First-principles data

formula	system	theory	remark	defect level (+1/0) above EV of a-Al2O3 [eV]
a-Al2O3/a-SiO2 interface with a nearby oxygen vacancy	5.2 Å into the amorphous Al2O3 from interface 1	HISS	one site in one model; a metastable level in HSE06; includes a wider rearrangement of the stack; the carrier is trapped on other atoms nearby; the same calculation in HSE06 missed its lab check	4.86